Computed values

crystal; theory; remark; segregation energy from the Ir lattice interior, most stable bulk site as reference (negative = stable segregation) [eV]
diffusion of Th along the Σ9 (221)[1-10] symmetric tilt grain boundary of fcc Ir; r2SCAN; this method missed its lab check; -3.47